Calculated properties

When Nb2 S3 Se1 in #166 is calculated with r2SCAN+rVV10, the absorption cross section per particle volume (C_abs/V) for a small sphere immersed in water, 400 to 700 nm is 21 μm²/μm³ and the absorption cross section per particle volume (C_abs/V) for a small sphere immersed in water, 700 to 1350 nm is 7.5 μm²/μm³. When LaRhHg in Cmcm is calculated with r²SCAN, the absorption cross section per particle volume (C_abs/V) for a small sphere immersed in water, 400 to 700 nm is 15 μm²/μm³ and the absorption cross section per particle volume (C_abs/V) for a small sphere immersed in water, 700 to 1350 nm is 5.4 μm²/μm³. When LaRh2Zn2B in P4/mmm is calculated with r²SCAN, the absorption cross section per particle volume (C_abs/V) for a small sphere immersed in water, 400 to 700 nm is 16 μm²/μm³ and the absorption cross section per particle volume (C_abs/V) for a small sphere immersed in water, 700 to 1350 nm is 6.5 μm²/μm³. When Ir1 Mg1 Pd1 Sc1 in #99 is calculated with r²SCAN, the absorption cross section per particle volume (C_abs/V) for a small sphere immersed in water, 400 to 700 nm is 23 μm²/μm³ and the absorption cross section per particle volume (C_abs/V) for a small sphere immersed in water, 700 to 1350 nm is 3.8 μm²/μm³. We ran r²SCAN on Fe4 Ta1 Ti1 in #216 and found that its absorption cross section per particle volume (C_abs/V) for a small sphere immersed in water, 400 to 700 nm is 11 μm²/μm³ and its absorption cross section per particle volume (C_abs/V) for a small sphere immersed in water, 700 to 1350 nm is 3.4 μm²/μm³. When Ir3 Ni3 Ti2 in #47 is calculated with r²SCAN, the absorption cross section per particle volume (C_abs/V) for a small sphere immersed in water, 400 to 700 nm is 6.8 μm²/μm³ and the absorption cross section per particle volume (C_abs/V) for a small sphere immersed in water, 700 to 1350 nm is 2.9 μm²/μm³. When Cu1 Ge1 Hf1 in #62 is calculated with r²SCAN, the absorption cross section per particle volume (C_abs/V) for a small sphere immersed in water, 400 to 700 nm is 13 μm²/μm³ and the absorption cross section per particle volume (C_abs/V) for a small sphere immersed in water, 700 to 1350 nm is 5.6 μm²/μm³. When Ca3PdSi3 in Cmcm is calculated with r²SCAN, the absorption cross section per particle volume (C_abs/V) for a small sphere immersed in water, 400 to 700 nm is 18 μm²/μm³ and the absorption cross section per particle volume (C_abs/V) for a small sphere immersed in water, 700 to 1350 nm is 4.4 μm²/μm³. We ran r2SCAN+U on BaScCr2O8 in P-3m1 and found that its absorption cross section per particle volume (C_abs/V) for a small sphere immersed in water, 400 to 700 nm is 2.1 μm²/μm³ and its absorption cross section per particle volume (C_abs/V) for a small sphere immersed in water, 700 to 1350 nm is 0.20 μm²/μm³. When Ga3 La7 N2 in #65 is calculated with r²SCAN, the absorption cross section per particle volume (C_abs/V) for a small sphere immersed in water, 400 to 700 nm is 22 μm²/μm³ and the absorption cross section per particle volume (C_abs/V) for a small sphere immersed in water, 700 to 1350 nm is 4.8 μm²/μm³. We ran r²SCAN on ZrTi3Sb2P2 in P3m1 and found that its absorption cross section per particle volume (C_abs/V) for a small sphere immersed in water, 400 to 700 nm is 12 μm²/μm³ and its absorption cross section per particle volume (C_abs/V) for a small sphere immersed in water, 700 to 1350 nm is 5.6 μm²/μm³. We ran r²SCAN on LaNi2Ge in R-3m and found that its absorption cross section per particle volume (C_abs/V) for a small sphere immersed in water, 400 to 700 nm is 22 μm²/μm³ and its absorption cross section per particle volume (C_abs/V) for a small sphere immersed in water, 700 to 1350 nm is 5.6 μm²/μm³. When Ag1 Pd4 Y5 in #123 is calculated with r²SCAN, the absorption cross section per particle volume (C_abs/V) for a small sphere immersed in water, 400 to 700 nm is 34 μm²/μm³ and the absorption cross section per particle volume (C_abs/V) for a small sphere immersed in water, 700 to 1350 nm is 8.0 μm²/μm³. We ran r²SCAN on Cu4 F2 La3 P4 in #139 and found that its absorption cross section per particle volume (C_abs/V) for a small sphere immersed in water, 400 to 700 nm is 12 μm²/μm³ and its absorption cross section per particle volume (C_abs/V) for a small sphere immersed in water, 700 to 1350 nm is 4.2 μm²/μm³. We ran r²SCAN on Ni1 P2 Sr1 Ti1 in #119 and found that its absorption cross section per particle volume (C_abs/V) for a small sphere immersed in water, 400 to 700 nm is 14 μm²/μm³ and its absorption cross section per particle volume (C_abs/V) for a small sphere immersed in water, 700 to 1350 nm is 4.9 μm²/μm³. We ran r²SCAN on Ag1 Cu3 in #12 and found that its absorption cross section per particle volume (C_abs/V) for a small sphere immersed in water, 400 to 700 nm is 31 μm²/μm³ and its absorption cross section per particle volume (C_abs/V) for a small sphere immersed in water, 700 to 1350 nm is 0.84 μm²/μm³. We ran r²SCAN on Co5 Pt4 in #139 and found that its absorption cross section per particle volume (C_abs/V) for a small sphere immersed in water, 400 to 700 nm is 12 μm²/μm³ and its absorption cross section per particle volume (C_abs/V) for a small sphere immersed in water, 700 to 1350 nm is 3.2 μm²/μm³. We ran r²SCAN on Ca2 Ge1 In1 in #38 and found that its absorption cross section per particle volume (C_abs/V) for a small sphere immersed in water, 400 to 700 nm is 15 μm²/μm³ and its absorption cross section per particle volume (C_abs/V) for a small sphere immersed in water, 700 to 1350 nm is 5.4 μm²/μm³. We ran r2SCAN+rVV10 on Sc1 Te3 in #11 and found that its absorption cross section per particle volume (C_abs/V) for a small sphere immersed in water, 400 to 700 nm is 14 μm²/μm³ and its absorption cross section per particle volume (C_abs/V) for a small sphere immersed in water, 700 to 1350 nm is 7.8 μm²/μm³. When Bi2 Ni3 in #164 is calculated with r2SCAN+rVV10, the absorption cross section per particle volume (C_abs/V) for a small sphere immersed in water, 400 to 700 nm is 20 μm²/μm³ and the absorption cross section per particle volume (C_abs/V) for a small sphere immersed in water, 700 to 1350 nm is 5.9 μm²/μm³. We ran r²SCAN on Co3 Ni1 Y2 in #166 and found that its absorption cross section per particle volume (C_abs/V) for a small sphere immersed in water, 400 to 700 nm is 14 μm²/μm³ and its absorption cross section per particle volume (C_abs/V) for a small sphere immersed in water, 700 to 1350 nm is 4.0 μm²/μm³. We ran r²SCAN on Ag3 Ir2 Li1 O6 in #12 and found that its absorption cross section per particle volume (C_abs/V) for a small sphere immersed in water, 400 to 700 nm is 11 μm²/μm³ and its absorption cross section per particle volume (C_abs/V) for a small sphere immersed in water, 700 to 1350 nm is 4.7 μm²/μm³. When La2 Pd5 Si2 in #123 is calculated with r²SCAN, the absorption cross section per particle volume (C_abs/V) for a small sphere immersed in water, 400 to 700 nm is 19 μm²/μm³ and the absorption cross section per particle volume (C_abs/V) for a small sphere immersed in water, 700 to 1350 nm is 4.8 μm²/μm³. We ran r2SCAN+rVV10 on gold diantimonide in #58 and found that its absorption cross section per particle volume (C_abs/V) for a small sphere immersed in water, 400 to 700 nm is 12 μm²/μm³ and its absorption cross section per particle volume (C_abs/V) for a small sphere immersed in water, 700 to 1350 nm is 4.0 μm²/μm³.